DFT results

Compound & Symmetry & Functional & Result \\
\hline
Ag$_{2}$Si$_{2}$O$_{5}$ & Pbcn & r²SCAN shifted to the HSE06 gap & long-wavelength refractive index 1.75; ε$_{∞}$ 3.06; n at 589 nm 1.78; long-wavelength refractive-index anisotropy 0.052; birefringence Δn at 589 nm 0.063; Abbe coefficient 30 \\
RbK3(O2)4 & I4/mmm & r²SCAN shifted to the HSE06 gap & long-wavelength refractive index 1.51; ε$_{∞}$ 2.27; n at 589 nm 1.59; long-wavelength refractive-index anisotropy 0.121; birefringence Δn at 589 nm 0.026; direct-transition absorption onset at α = 1 × 10⁴ cm⁻¹ 2.47 eV \\
Li$_{2}$Te$_{2}$O$_{5}$ & Pccn & r²SCAN shifted to the HSE06 gap & long-wavelength refractive index 1.92; ε$_{∞}$ 3.70; n at 589 nm 1.98; long-wavelength refractive-index anisotropy 0.184; birefringence Δn at 589 nm 0.209; Abbe coefficient 25 \\
C$_{8}$H$_{10}$O$_{4}$ & P$\bar{1}$ & r²SCAN+rVV10 shifted to the HSE06 gap & long-wavelength refractive index 1.63; ε$_{∞}$ 2.65; n at 589 nm 1.65; long-wavelength refractive-index anisotropy 0.180; birefringence Δn at 589 nm 0.196; Abbe coefficient 50 \\